AgInZrS4 (Imma), electrons / HSE06 with spin–orbit coupling / peak thermoelectric power factor per relaxation time at 300 K 6.2 ×10¹⁰ W/(m K² s) / peak thermoelectric power factor per relaxation time at 600 K 17 ×10¹⁰ W/(m K² s) / peak thermoelectric power factor per relaxation time at 900 K 28 ×10¹⁰ W/(m K² s)
tetragonal TmBi2O4Cl (P4/mmm, no. 123) / r2SCAN with spin–orbit coupling / intrinsic Seebeck coefficient at 900 K -633 μV K⁻¹
monoclinic Al2Se3 (Cc, no. 9) / DFT-r2SCAN / refractive index n for polarisation along θ = 59° from z, φ = 0° from x 2.334 / nb 2.335 / refractive index n for polarisation along θ = 31° from z, φ = 180° from x 2.367
tetragonal In2SnTe (I-42d, no. 122), electron transport / r2SCAN with spin–orbit coupling (remark: The undoped crystal's own electrons and holes change the coefficient by 10 μV/K or more up to 10¹⁸ per cm³ at 600 K and up to 10¹⁹ at 900 K, and the second set's often at heavier doping and lower temperature too. Those values hang on the gap, and on giving electrons and holes the same relaxation time. r2SCAN usually makes a gap too narrow. HSE06 gives these bands a gap of 0.19 eV) / peak thermoelectric power factor per relaxation time at 300 K 0.42 ×10¹⁰ W/(m K² s) / peak thermoelectric power factor per relaxation time at 600 K 2.9 ×10¹⁰ W/(m K² s) / peak thermoelectric power factor per relaxation time at 900 K 13 ×10¹⁰ W/(m K² s)
orthorhombic Bi2NiTeO8 (Cmmm, no. 65) / r2SCAN+U (remark: has imaginary modes) / largest imaginary phonon frequency -354 cm^-1
ScIn2CrO6 (R3) / r2SCAN+U and HSE06 / stiffness matrix element C15 -1.0 GPa
Zn2HfO4 (C2/m), at 300 K / DFT-r2SCAN / κL along a 8.4 W m⁻¹ K⁻¹ / phonon thermal conductivity along b 17 W m⁻¹ K⁻¹ / κph ∥ c 12 W m⁻¹ K⁻¹
cubic HfNH (F-43m, no. 216), 300 K / DFT-r2SCAN / 100 × F_cubic/F_harmonic at classical thermal displacements 17 / four-phonon scattering as a percentage of all scattering of heat-carrying phonons 6 / off-diagonal contribution to lattice thermal conductivity in percent 0.00
cubic Hg3Te2Cl2 (I2_13, no. 199), electron transport / r2SCAN with spin–orbit coupling / Seebeck coefficient (1e+18 cm⁻³ doping, 900 K) -660 μV K⁻¹ / Seebeck coefficient (1e+19 cm⁻³ doping, 900 K) -462 μV K⁻¹ / Seebeck coefficient (1e+20 cm⁻³ doping, 900 K) -268 μV K⁻¹ / Seebeck coefficient (1e+21 cm⁻³ doping, 900 K) -101 μV K⁻¹
monoclinic Y7ScO12 (C2/c, no. 15) / DFT-r2SCAN / static relative permittivity 13.5
zircon-type DyAsO4, electron transport / DFT-HSE06 / peak thermoelectric power factor per relaxation time at 300 K 2.7 ×10¹⁰ W/(m K² s) / peak thermoelectric power factor per relaxation time at 600 K 7.6 ×10¹⁰ W/(m K² s) / peak thermoelectric power factor per relaxation time at 900 K 14 ×10¹⁰ W/(m K² s)
monoclinic ZrAsO4 (Cm, no. 8) / DFT-r2SCAN / E above hull 45 meV per atom / E_coh per atom 5.81 eV atom⁻¹ / ρ 4.28 g/cc
Sr3ZnCoO6 (C2/c), at 300 K / r2SCAN+U / lattice thermal conductivity κL 3.8 W m⁻¹ K⁻¹ / monoisotopic lattice thermal conductivity 3.8 W m⁻¹ K⁻¹ / κph with boundary scattering for 100 nm grains 3.0 W m⁻¹ K⁻¹ / lattice thermal diffusivity αL 1.4 mm²/s / CV/V 2.65 MJ/(m³ K) / heat-capacity-weighted anharmonic linewidth (% of frequency) 3.1
RbGaS2 (C2/c) / r2SCAN and r2SCAN+rVV10 / wavenumber of the highest-lying longitudinal polar phonon 398 cm^-1
orthorhombic Ca3Cu2O5 (Immm, no. 71) / DFT-r2SCAN / rms displacement of O along the a axis at 298 K 0.100 Å / rms displacement of O along the b axis at 298 K 0.076 Å / u_rms,∥c(O, 298 K) 0.074 Å
tetragonal HgZnSe2 (P-4m2, no. 115), p-type transport / r2SCAN with spin–orbit coupling (remark: The undoped crystal's own electrons and holes change the coefficient by 10 μV/K or more up to 10¹⁸ per cm³ at 600 K and up to 10¹⁹ at 900 K, and the second set's often at heavier doping and lower temperature too. Those values, of which some even have their sign reversed, hang on the gap, and on giving electrons and holes the same relaxation time. r2SCAN usually makes a gap too narrow. HSE06 gives these bands a gap of 0.79 eV) / Seebeck coefficient (1e+18 cm⁻³ doping, 300 K) 411 μV K⁻¹ / Seebeck coefficient (1e+19 cm⁻³ doping, 300 K) 246 μV K⁻¹ / Seebeck coefficient (1e+20 cm⁻³ doping, 300 K) 127 μV K⁻¹ / Seebeck coefficient (1e+21 cm⁻³ doping, 300 K) 42 μV K⁻¹